Computed values

| formula | symmetry | system | method | remark | result | experimental value |
|---|---|---|---|---|---|---|
| Sn3AsTe2 | - | thin (110)-oriented layer, film thickness ~12 Å, plane indexed on the ordered lattice, Hf replacing the outermost Sn atoms | HSE12s | - | electron affinity 3.73 eV | - |
| Mn5Fe | P1 | - | PBEsol | - | volume 10.2 Å³/atom | - |
| Rh3Ni (110) surface | Pmmm | thickness t = 6.5 Å | HSE06 | doubtful | work function 4.89 eV | - |
| LaYIrGa | Amm2 | - | HSE06 | - | calculated band gap 0.00 eV | - |
| PtGaGe (110) surface | F-43m | thickness t = 4.2 Å | HSE06 | doubtful: it includes the strain energy of another functional's geometry | surface energy 1.03 J/m2 | - |
| ZrAg2Sn | Fm-3m | - | mBEEF | - | volume 19.4 Å³/atom | - |
| Fe2Co3Ge (10-10) surface | P-3m1 | thickness t = 3.4 Å | r2SCAN | - | work function 3.91 eV | - |
| RuPtAgAl6 | P4mm | - | MACE-MPA-0 (machine-learned potential) | - | volume 18.0 Å³/atom | - |
| ZrPd14In | P4/mmm | - | TM | - | density of states within about 0.4 eV of the Fermi level 1.061 states/eV per atom | - |
| WNiSi | - | (001) film, about 10 Å thick (on the ordered crystal's own axes), with Ti for the outermost W | r2SCAN | - | calculated band gap 0.00 eV | - |
| Ba2IrPt3Ge4 | P-4m2 | Sr substituting for Ba (Sr_Ba), 1/8 substitution | BEEF-vdW | doubtful: it includes the strain energy of another functional's geometry | substitution energy -0.09 eV | - |
| β-gallium(II) sulfide | P63/mmc | Ge substituting for Ga (Ge_Ga), 1/16 substitution | r2SCAN+rVV10 | - | calculated widest gap near the Fermi level 0.995 eV; calculated gap between filled and empty levels 0.000 eV | undoped GaS (P63/mmc): band gap = 2.5 eV |